First-principles data

- Sr2OsO6 in P-3: DFT (PBEsol) bulk elastic modulus 92 GPa
- Ti₄VMo₃C₄ in No. 160: PET-MAD-S 1.6 (machine-learned potential) (remark: doubtful: the cell is unstable against strain in DFT) bulk elastic modulus 197 GPa
- K₂AuSb in No. 63: PET-OMAD-S (machine-learned potential) bulk elastic modulus 17 GPa
- Nb2Mn3Ge in R-3m: MACE-MPA-0 (machine-learned potential) bulk elastic modulus 170 GPa